formula; symmetry; method; remark; energy of mixing ΔE_mix (reference states: Pd8Al and Ag8Al, both in space group I4/mmm) [meV/atom]
AlPd7Ag; Imm2, orthorhombic; DFT (LDA); doubtful: it includes the strain energy of another functional's geometry; -13.66
Ag5Pd3Al; Imm2; LAK; doubtful: it includes the strain energy of another functional's geometry; -83.17